First-principles data

crystal	space group	case	theory	remark	result
tetragonal SrRhNiGa2	I-4m2	neutral antisite strontium on the rhodium sublattice, periodic cell with 25 atoms	DFT-r2SCAN	-	electronic density of states near the Fermi level (within about 0.4 eV) 0.528 states/eV per atom
cubic AgAl7	Fm-3m	-	DFT (LDA)	-	electronic density of states near the Fermi level (within about 0.4 eV) 0.366 states/eV per atom
monoclinic Au (gold)	C2/m	-	DFT-HSE06	doubtful	electronic density of states near the Fermi level (within about 0.4 eV) 0.202 states/eV per atom
orthorhombic Sr2PdZn3Ga4	C222	aluminum incorporated on the gallium sublattice (site 2 of 3), 1 in every 12 substituted	DFT-r2SCAN	-	electronic density of states near the Fermi level (within about 0.4 eV) 0.394 states/eV per atom
tetragonal Ca3Mg4La	P4/mmm	neutral calcium vacancy defect (site 1 of 2), periodic cell with 32 atoms	DFT-r2SCAN	-	electronic density of states near the Fermi level (within about 0.4 eV) 0.911 states/eV per atom
HfZrTiNi4As4	Pm	-	DFT (LDA)	doubtful: the average over energy may be far from the value at the Fermi level itself, and can even change the other way	electronic density of states near the Fermi level (within about 0.4 eV) 0.420 states/eV per atom
tetragonal Ba2Pt3AuGa4	P-4m2	palladium incorporated on the platinum sublattice (4-fold site), 1 in every 12 substituted	DFT-HSE06	-	electronic density of states near the Fermi level (within about 0.4 eV) 0.459 states/eV per atom
HfZrAg	P4/nmm	Au substituting for Ag, 1 in 8	vdW-DF-cx	-	electronic density of states near the Fermi level (within about 0.4 eV) 0.936 states/eV per atom
tetragonal ordered Ba0.5Ca0.5IrN	P-4m2	sodium incorporated on the calcium sublattice, 1 in every 4 substituted	SCAN+rVV10	doubtful	electronic density of states near the Fermi level (within about 0.4 eV) 0.416 states/eV per atom
monoclinic AgCu7	P2/m	-	r2SCAN+D4	-	electronic density of states near the Fermi level (within about 0.4 eV) 0.278 states/eV per atom
La3Ru2Sn7	P2/m	Sb substituting for Sn (site 3 of 4), 1 in 14	r2SCAN+SOC	-	electronic density of states near the Fermi level (within about 0.4 eV) 0.568 states/eV per atom
monoclinic NbW3S7Se	Cm	-	r2SCAN+D3(BJ)	-	electronic density of states near the Fermi level (within about 0.4 eV) 0.266 states/eV per atom
rhombohedral ordered Sn0.2Ge0.6Si0.2	R3m	gallium incorporated on the tin sublattice (site 1 of 2), 1 in every 6 substituted	DFT-r2SCAN	-	electronic density of states near the Fermi level (within about 0.4 eV) 0.092 states/eV per atom
La2PtAuZn4	Amm2	Ni substituting for Pt, 1 in 4	WC	-	electronic density of states near the Fermi level (within about 0.4 eV) 0.565 states/eV per atom
orthorhombic CrAl	Imma	-	HISS	-	electronic density of states near the Fermi level (within about 0.4 eV) 0.633 states/eV per atom
tetragonal ordered LaGa0.5Al3.5	P4mm	neutral gallium interstitial, periodic cell with 30 atoms	DFT-PBEsol	-	electronic density of states near the Fermi level (within about 0.4 eV) 0.495 states/eV per atom
monoclinic Hf8C4N3	C2/m	-	BEEF-vdW	-	electronic density of states near the Fermi level (within about 0.4 eV) 0.245 states/eV per atom
tetragonal CaMnNiP2	I-4m2	-	OFR2	-	electronic density of states near the Fermi level (within about 0.4 eV) 0.581 states/eV per atom
rhombohedral Hf8C5N3	R-3m	neutral hafnium vacancy defect (next to 4 C and 2 N), periodic cell with 32 atoms	DFT (LDA)	-	electronic density of states near the Fermi level (within about 0.4 eV) 0.176 states/eV per atom
CoPd2Ni	Cmmm	Mn substituting for Ni, 1 in 8	DFT-r2SCAN	-	electronic density of states near the Fermi level (within about 0.4 eV) 0.850 states/eV per atom; degree of spin polarisation around EF -67.49 %; total magnetic moment per cell 32.01 μ_B; maximum local spin moment 4.039 μ_B
monoclinic ordered TiTa0.25Nb0.75C2	C2/m	neutral antisite tantalum on the titanium sublattice (site 1 of 2), periodic cell with 48 atoms	DFT-HSE06	-	electronic density of states near the Fermi level (within about 0.4 eV) 0.255 states/eV per atom
Ce5Fe2B6	R-3m	neutral Ce vacancy (17-fold site), 52-atom cell	DFT-r2SCAN	doubtful: this method may have relaxed the cell to another structure than the given one	electronic density of states near the Fermi level (within about 0.4 eV) 1.059 states/eV per atom
monoclinic ordered MoReS2.5Te1.5	Pm	neutral tellurium vacancy defect (site 3 of 3), periodic cell with 48 atoms	DFT-HSE06	-	electronic density of states near the Fermi level (within about 0.4 eV) 0.230 states/eV per atom
hexagonal CrCo3	P63/mmc	-	DFT-PBEsol	doubtful	electronic density of states near the Fermi level (within about 0.4 eV) 1.073 states/eV per atom; degree of spin polarisation around EF -10.39 %; maximum local spin moment 0.803 μ_B
triclinic Nb5S2	P-1	neutral niobium vacancy defect (4-fold site), periodic cell with 28 atoms	r2SCAN+D3(BJ)	-	electronic density of states near the Fermi level (within about 0.4 eV) 0.666 states/eV per atom
Ti6AlAs2	P31m	neutral Al-on-As antisite, 27-atom cell	r2SCAN-L	-	electronic density of states near the Fermi level (within about 0.4 eV) 0.770 states/eV per atom
tetragonal ScAg2Sb	P4/mmm	-	r2SCAN-L	-	electronic density of states near the Fermi level (within about 0.4 eV) 0.302 states/eV per atom
tetragonal Pa (protactinium)	I4/mmm	substitutional zirconium impurity, 1 in every 32 substituted	DFT-r2SCAN	-	electronic density of states near the Fermi level (within about 0.4 eV) 2.020 states/eV per atom
tetragonal SrMgPdSi2	I-4m2	-	HSEsol	-	electronic density of states near the Fermi level (within about 0.4 eV) 0.274 states/eV per atom
monoclinic Mg4Pd6SnPb	C2/m	-	DFT-r2SCAN	-	electronic density of states near the Fermi level (within about 0.4 eV) 0.346 states/eV per atom; Hill shear modulus 34.83 GPa; modulus of elasticity (Hill average) 94.63 GPa; Mg2Pd3Sn–Mg2Pd3Pb mixing energy (P-3m1 endmembers as reference) -0.224 meV/atom; polycrystalline Poisson's ratio ν (Hill average) 0.359; vL (polycrystal) 4.241 km s⁻¹
monoclinic ordered Zr0.5Ti0.5Sb	P21	neutral titanium interstitial, periodic cell with 32 atoms	r2SCAN+SOC	-	electronic density of states near the Fermi level (within about 0.4 eV) 0.582 states/eV per atom
tetragonal Hf4CuSi	P4/mcc	niobium incorporated on the hafnium sublattice, 1 in every 16 substituted	v2-sregTM	-	electronic density of states near the Fermi level (within about 0.4 eV) 0.912 states/eV per atom